Simulation summary

crystal & space group & functional & Ti–neighbour distance averaged over the 5 closest atoms [angstrom] \\
\hline
lead titanate (PbTiO₃) & P2₁/m & r2SCAN & 1.910 \\
ordered Zr₀.₂₅Ti₀.₇₅TaSi & Amm2 & r2SCAN & 2.711 \\